DFT results

With DFT-HSE06, we obtain for a neutral Se interstitial in K3AuSe2 in R-3c (24-atom cell, from the pure elements) a formation energy of 0.46 eV.
With SevenNet-0 (machine-learned potential), we obtain for Ti$_3$Mo$_3$Al$_2$ in No. 155 a formation energy of -0.44 eV per atom.
Calculations on niobium replacing titanium in Ti$_2$FePd$_9$ in No. 123 (1 out of 8) with DFT-r2SCAN yield a density of states within about 0.4 eV of the Fermi level of 0.438 states/eV per atom, a spin polarisation near the Fermi level of -20.70 %, a net spin moment of the cell of 18.25 μB and a largest spin moment on one atom of 3.671 μB.
With DFT (LDA), we obtain for Al substituting for B in Co2B in I4/mcm (1 in 8) a density of states within about 0.4 eV of the Fermi level of 1.129 states/eV per atom, a spin polarisation near the Fermi level of -38.83 %, a net spin moment of the cell of 11.96 μB and a largest spin moment on one atom of 0.852 μB.
With rVV10, we obtain for a neutral sulfur vacancy (site 2 of 3) in Zr$_2$TiS$_6$ in No. 164 (periodic cell with 36 atoms) (remark: doubtful: the moment doesn't fit the electron count, so bands are partly filled on this k-mesh) a net spin moment of the cell of 1.777 μB and a largest spin moment on one atom of 0.194 μB.
Calculations on a two-dimensional (2D) nanosheet of Ti$_2$PdS$_6$ in No. 2 (2-layer-thick film) with HSE06+D3 yield an ionization energy of 6.19 eV.
Calculations on Nb$_3$Mo$_3$AgAl in No. 146 with DFT-r2SCAN yield a density of states within about 0.4 eV of the Fermi level of 1.006 states/eV per atom.
With SevenNet-l3i5 (machine-learned potential), we obtain for titanium replacing tantalum (site 3 of 3) in ZrTa$_5$Al$_2$C$_4$ in No. 164 (1 out of 20) a substitution energy of -0.70 eV.
With DFT-HSE06, we obtain for oxygen replacing fluorine in KAgF$_4$ in No. 140 (12.5% O doping) a lattice constant a of 6.067 Å, a lattice constant c of 11.51 Å, a mean distance from the doped site to its nearest neighbour of 1.884 Å and a change in volume per atom of 1.785 %.
With MS2, we obtain for a two-dimensional (2D) nanosheet of rhombohedral As$_2$Te$_3$ (1 monolayer) a computed smallest direct gap of 0.771 eV. In the lab, bulk As2Te3 (C2/m) shows a band gap of 1.0 eV (298 K).
Calculations on nickel replacing zinc (site 3 of 3) in MgLa$_2$Zn$_4$Si$_3$ in No. 115 (25% Ni doping) with OFR2 yield a density of states within about 0.4 eV of the Fermi level of 0.359 states/eV per atom.
Calculations on selenium replacing arsenic (site 3 of 4) in InGa$_5$N$_2$As$_4$ in No. 6 (1 out of 8) with SevenNet-0 (machine-learned potential) yield a substitution energy of -0.67 eV.
Calculations on Ca2PbSnO6 in P21/c with DFT-PBEsol yield a volume of 13.0 Å³ per atom.
Calculations on a neutral Li interstitial in Ga3AlP2As2 in Pm (32-atom cell, from the pure elements) with r2SCAN+D4 yield a formation energy of 0.74 eV.
Calculations on IrGeP(0 1 0) surface in No. 31 (thickness t = 10.8 Å) with optB86b-vdW (remark: doubtful: it includes the strain energy of another functional's geometry) yield a surface energy of 2.30 J/m².
Calculations on KNbO$_3$(10$\bar{1}$1) surface in No. 148 (thickness t = 9.1 Å) with rev-vdW-DF2 (remark: doubtful: it includes the strain energy of another functional's geometry) yield a surface energy of 0.53 J/m².
Calculations on a neutral Cd vacancy (site 4 of 4) in MgCd2S3 in Cm (36-atom cell) with rSCAN yield a net spin moment of the cell of 2 μB and a largest spin moment on one atom of 0.234 μB.
With DFT-r2SCAN, we obtain for a neutral bismuth vacancy in Ba$_5$Sn$_2$Bi in No. 140 (periodic cell with 32 atoms) a mean outward shift of the defect site's first shell of neighbours of 0.099 Å and a largest shift of a host atom of 0.309 Å.
With vdW-DF-C09, we obtain for Y$_4$IrAg$_3$(1 1 0) surface in No. 123 (thickness t = 9.9 Å) a work function of 2.82 eV.
With r2SCAN+SOC, we obtain for a neutral carbon vacancy in Ti$_4$AuGaC$_2$ in No. 187 (periodic cell with 32 atoms) (remark: doubtful: the average over energy may be far from the value at the Fermi level itself, and can even change the other way) a density of states within about 0.4 eV of the Fermi level of 0.599 states/eV per atom.
Calculations on hafnium replacing cadmium in zinc-blende CdS in No. 216 (1 out of 16) with DFT-r2SCAN (remark: doubtful: the moment doesn't fit the electron count, so bands are partly filled on this k-mesh) yield a net spin moment of the cell of 1.037 μB and a largest spin moment on one atom of 0.404 μB.
With DFT-r2SCAN, we obtain for selenium replacing arsenic (site 2 of 3) in ordered InAs$_{0.875}$Sb$_{0.125}$ in No. 146 (1 out of 14) a lattice constant a of 10.70 Å, a lattice constant c of 13.08 Å, a mean distance from the doped site to its 4 nearest neighbours of 2.794 Å and a change in volume per atom of 0.916 %.
Calculations on YCuO$_3$(0 1 0) surface in No. 57 (thickness t = 18.2 Å) with SCAN+rVV10 (remark: doubtful: it includes the strain energy of another functional's geometry) yield a surface energy of 1.37 J/m².
Calculations on a Se dopant on a Br site (Se$_\text{Br}$) in tetragonal PdCs$_{2}$I$_{2}$Br$_{4}$ in I4/mmm, tetragonal (site fraction 1/16) with DFT-HSE06 (remark: doubtful: it includes the strain energy of another functional's geometry) yield a substitution energy of 1.90 eV.
With rVV10, we obtain for MoVS3Te in P3m1 a formation energy of -0.75 eV per atom.
Calculations on a neutral Mg-on-Al antisite in MgRh2Al in P4/mmm (32-atom cell, from the pure elements) with DFT-r2SCAN yield a formation energy of 1.62 eV.
Calculations on gallium replacing zinc (site 4 of 4) in HgZn$_2$Te$_3$ in No. 6 (1 out of 8) with r2SCAN+rVV10 yield a computed gap between filled and empty levels of 0.000 eV.
Calculations on LaPd$_8$In$_2$(0 1 0) surface in No. 2 (thickness t = 18.5 Å) with DFT-PBEsol yield a density of states within about 0.2 eV of the Fermi level of 0.420 states/eV per atom.
Calculations on Cu substituting for Co in Co2ZnGe in P4/mmm (1 in 16) with DFT-r2SCAN yield a spin polarisation near the Fermi level of 2.62 %, a net spin moment of the cell of 9.252 μB and a largest spin moment on one atom of 0.914 μB.
Calculations on BaBiS$_2$F(1 0 0) surface in No. 129 (thickness t = 6.3 Å) with DFT-HSE06 yield an electron affinity of 4.01 eV.
With DFT-PBEsol, we obtain for a neutral strontium vacancy in Sr$_3$MgP in No. 221 (periodic cell with 40 atoms) a density of states within about 0.4 eV of the Fermi level of 0.884 states/eV per atom.
With rev-vdW-DF2, we obtain for Br4ICl3 in Imm2 a volume of 30.2 Å³ per atom.